DFT results

## AgCuBr₂ [R3̄m, #166]
GFN1-xTB (tight binding) results
lowest optical phonon at the zone centre (negative if imaginary): 50.67 cm⁻¹

## Ge2CO6 [C2], on the lattice of Si2CO6
MACE-MPA-0 (machine-learned potential) results
bulk modulus: 110 GPa

## CsKSe [F4̄3m, #216]
LDA results
volume: 40.5 Å³ per atom

## In3AlN4 [Pm], +3% biaxial strain in the (001) plane, other dimensions held
PBEsol+D3(BJ) results
remark: doubtful: the gap is so narrow that the bands may be inverted
electron effective mass: 0.05 electron masses

## BiSb3S6, sheet
HSE06 results
remark: doubtful: the cells may differ in a second way, such as a distortion that only some of them made, so their differences needn't come from the stated change
ionization energy: 5.95 eV

## monoclinic In₂Ge₂O₇, +1.5% isotropic strain within the (001) plane
HSE06@PBE results
computed band gap: 3.63 eV
measured: unstrained In2Ge2O7 (C2/m): band gap 4.43 eV

## ZrSnSe₄ [Cmmm, #65]
r2SCAN results
volume: 27.1 Å³ per atom

## BiIn2GaO6 [R3]
PBE results
formation energy: -1.47 eV per atom

## TlMnO₃ [R3c, #161]
PBE results
density of states within about 0.4 eV of the Fermi level: 0.331 states/eV per atom
spin polarisation near the Fermi level: 1.98 %
largest spin moment on one atom: 3.300 μB

## CoNiSi₄ [R3̄m, #166], +1% isotropic strain within the (101̄0) plane
PBE results
volume: 13.2 Å³ per atom

## Be12Co [I4/mmm]
PBE results
bulk modulus: 129 GPa

## Cd₃Zn₃Se₂Te₄ [P3m1, #156]
PBE results
lattice constant a: 4.411 Å
lattice constant c: 21.69 Å
density: 5.459 g/cm³
mean distance to the nearest neighbour: 2.646 Å
shortest distance from Te to its first shell of neighbours: 2.658 Å
longest distance from Te to its first shell of neighbours: 2.846 Å

## Pb₂FeTaO₆ [P4/mmm, #123], +0.8% isotropic strain within the (001) plane
LDA results
remark: not the ground state
magnetic moment: 0.35 μB per atom

## wurtzite MgTe [P6₃mc, #186], under biaxial strain of +1.5% in the (0001) plane, other dimensions fixed
optB88-vdW results
hole mass (harmonic mean over directions): 0.458 m_e
energy relative to the unstrained cell: 3.906 meV/atom
mean in-plane stress, positive in tension: 1.163 GPa

## Ti2AgAl [P4/mmm], on the lattice of Ti2RuAl
PBE results
density of states within about 0.2 eV of the Fermi level: 1.158 states/eV per atom
mean Fermi velocity: 1.754 10⁵ m/s
Drude plasma energy (mean over directions): 2.875 eV
Drude plasma energy (in the basal plane): 3.143 eV
Drude plasma energy (along c): 2.246 eV
resistivity times mean free path, ρλ (mean over directions): 13.17 10⁻¹⁶ Ω m²

## Ca₃Mn₂O₇ [Cmcm, #63], under uniaxial strain of -3.6% in the [001] direction, other dimensions fixed
PBE results
remark: doubtful: the result may have an error that comes from the set-up or the analysis
electron effective mass: 0.94 electron masses

## ZnBi [Pbca, #61], +1.6% isotropic strain within the (001) plane
LDA results
density of states within about 0.4 eV of the Fermi level: 0.144 states/eV per atom

## HgZnSSe [P3m1, #156]
LDA results
formation energy: -0.48 eV per atom

## FeB-type TiSi [Pnma], +2.4% shear strain between [100] and [010]
PBE results
density of states within about 0.2 eV of the Fermi level: 0.316 states/eV per atom
energy relative to the unstrained cell: 3.941 meV/atom
shear stress: 3.521 GPa

## ZrSnSi₂O₈ [Pm, #6]
PBEsol results
volume: 17.0 Å³ per atom

## RuFeAl₂ [P4/mmm, #123], under an applied pressure of 6 GPa
optB86b-vdW results
remark: doubtful
magnetic moment: 0.19 μB per atom

## NiW [P4/mmm, #123]
PBEsol results
density: 15.55 g/cm³
mean distance to the nearest neighbour: 2.632 Å
lattice constant a: 2.643 Å
lattice constant c: 3.707 Å
mean distance from the W site to its 12 nearest neighbours: 2.636 Å

## TiSnS₂Se₂, atomically thin sheet
PBEsol results
mean distance to the nearest neighbour: 2.480 Å
height between the outermost atoms: 3.650 Å
lattice constant a: 3.545 Å
lattice constant b: 6.363 Å
mean distance from the Sn site to its 6 nearest neighbours: 2.730 Å

## Ge₃Si₅ [P3m1, #156], +1.8% shear, axes [11̄00] and [112̄0]
PET-OMat-S (machine-learned potential) results
energy relative to the unstrained cell: 1.081 meV/atom
shear stress: 0.926 GPa

## Co2RuPtSi8 [Pmm2]
r2SCAN results
density of states within about 0.4 eV of the Fermi level: 0.347 states/eV per atom

## paraelectric SnPS₃
PBE results
computed band gap: 1.77 eV

## CsLiMoS₄ [F4̄3m, #216]
PBEsol results
volume: 39.5 Å³ per atom

## AgScO₂ [R3̄m, #166], lattice parameters set to AgInO₂ values
SevenNet-0 (machine-learned potential) results
lowest optical phonon at the zone centre (negative if imaginary): 95.68 cm⁻¹

## Hf₃Ag [Pm3̄m, #221]
PBE results
remark: without LO-TO splitting
highest zone-center phonon: 153 cm⁻¹

## omega-phase Ti, under an applied pressure of 8 GPa
MEAM (force field) results
remark: without LO-TO splitting
highest zone-center phonon: 278 cm⁻¹

## SrBiSbO₆ [P312, #149], under an applied pressure of 10 GPa
PBE+D3 results
remark: doubtful
hole mass (harmonic mean over directions): 2.999 m_e

## WSi2 [Fm-3m]
WC results
density of states within about 0.2 eV of the Fermi level: 0.823 states/eV per atom